First-principles data

Task: estimate the rVV10 result for monoclinic NbSnS3Se (space group Pm).
Answer: density of states within about 0.4 eV of the Fermi level 0.360 states/eV per atom

Q: What does DFT (PBEsol) give for Cu substituting for Ni (site 1 of 8) in MnFe3Co4Ni8 (space group Pmm2) (6.25% Cu)?
A: The lattice constant a is 3.483 Å, the lattice constant b is 3.529 Å, the lattice constant c is 13.89 Å, the mean distance from the doped site to its 12 nearest neighbours is 2.491 Å and the change in volume per atom is 0.234 %.

Q: What does r2SCAN meta-GGA give for Mg2Nb2O7 (space group C2/m)?
A: The volume is 13 Å³ per atom.

Q: What does r2SCAN meta-GGA give for neutral manganese on the silicon site in orthorhombic YMn4Si2 (space group Cmmm) (28-atom host supercell)?
A: The density of states within about 0.4 eV of the Fermi level is 0.702 states/eV per atom.

Task: estimate the MS-B86bl result for substitutional titanium on the zirconium site (site 1 of 2) in monoclinic Zr3Ir2NiZnAl2 (space group Cm) (on 1 of 9 sublattice sites).
Answer: density of states within about 0.4 eV of the Fermi level 0.567 states/eV per atom

Task: estimate the GAM result for a neutral vacancy on the rhodium sublattice (site 2 of 4) in monoclinic Sc3Rh7P4 (space group C2/m) (pure-element reservoirs, 28-atom supercell) (remark: doubtful: it includes the strain energy of another functional's geometry).
Answer: defect formation energy 2.5 eV

Task: estimate the MACE-MPA-0 (machine-learned potential) result for substitutional nickel on the zinc site (next to 4 Au and 4 Rh) in orthorhombic Rh3AuZn4 (space group Pmmm) (on 1 of 16 sublattice sites).
Answer: substitution energy 1.1 eV

Q: What does DFT-LDA give for a rhombohedral Ag2Al3(0001) slab (space group R-3m) (slab thickness = 10.8 Å)?
A: The calculated band gap is 0.0 eV.